With MACE-MPA-0 (machine-learned potential), we obtain for Bi1 Cl1 Mg2 [R3m, rhombohedral] (remark: without LO-TO splitting) a highest zone-center phonon frequency of 249 cm-1.
Calculations on Hf2ZrSiO8 [I-42m] (on the lattice of Hf2ZrTiO8) with DFT (PBEsol) yield a calculated smallest direct gap of 4.056 eV.